Ir (iridium) (Fm-3m), substitutional I; LAK + defect scattering theory; Δρ_0/c in the dilute limit: 5.85 μΩ cm per at.%
otherwise H-terminated Si(110), reaction GeH3* + H* → GeH2* + H2(g) (elimination from an adsorbed fragment; the group's H leaves with the other site's H) at two bonded surface atoms (Ge-GeH3 and Ge-H), cell cross-section 1.25 nm² parallel to the surface; rev-vdW-DF2//r²SCAN+rVV10 (remark: not checked against measurements; may be too high, as the path was followed without spin; the path's product lies well above the lowest); reverse barrier from the adsorbed products: 0.27 eV
a-MoO3 surface (4.1 OH nm⁻²) representing the native oxide of molybdenum, reaction MoOF4 → MoOF3* + F*, 1.46 nm² periodic slab, gas held at 10 Pa; transition-state theory on ωB97M-V//r²SCAN+rVV10 (remark: r2SCAN+rVV10 missed its lab check on sticking probabilities; from a constrained structure, not a true saddle; one patch of a glass that a learned potential made; with estimated vibrations); log10 of the rate constant from the adsorbed state in s⁻¹ at 250 °C: 0.5
gas-phase DEA reaction BaH2 + e⁻ → BaH⁻ + H; r²SCAN-D4//ωB97X-D3(BJ) (remark: not checked against measurements); thermodynamic threshold energy at 0 K: 1.76 eV
O vacancy in the near-interface region of amorphous Al2O3 on (001)-oriented bixbyite In2O3, 5.2 Å into the amorphous Al2O3 from interface 1, total charge +1, reaction: H in the O vacancy → the vacancy + H on a nearby anion; HISS + transition-state theory with a kT/h prefactor (remark: one path at one site in one model; may include a change elsewhere in the stack; not checked against measurements); log10 of the zero-point-energy-corrected forward reaction frequency in Hz (s⁻¹) at 125 °C: -18.9; log10 of the zero-point-energy-corrected forward reaction frequency in Hz (s⁻¹) at 400 °C: -5.6
electron-induced loss of a singly charged iodine cation from gas-phase SiFCl2I leaving neutral SiFCl2 and 2 free electrons; CCSD(T)//ωB97X-D3(BJ) (remark: not checked against measurements); thermodynamic threshold energy at 0 K: 13.43 eV
melt-quenched amorphous InGaZnO4 (quench rate 3 K/ps), O atom (bonded to 1 In, 1 Ga and 2 Zn at 1.88 to 2.57 Å), non-defective cell, melt-quench realization 8; LAK on r²SCAN geometries (remark: such values missed their lab check; a learned potential made the glass); C_Q(¹⁷O): 3.58 MHz
neutral He atom interacting with a neutral Li atom in vacuum, state: lowest found, energy reference: free atoms; scalar-relativistic ωB97M-V (remark: not checked against measurements); interaction energy ΔE_int at 0.05 Å: 1366.8 eV; interaction energy ΔE_int at 0.07 Å: 890.9 eV; interaction energy ΔE_int at 0.1 Å: 548.2 eV; interaction energy ΔE_int at 0.125 Å: 397.5 eV; interaction energy ΔE_int at 0.15 Å: 303.0 eV; interaction energy ΔE_int at 0.2 Å: 195.1 eV